ωB97M-V/SMD//B3LYP-D4 with 12 explicit outer waters run on [Mn(NH3)(OH)(H2O)4]+ in aqueous media, octahedral, sextet finished: net intrinsic atomic orbital charge of the outer-sphere water molecules = 0.10 e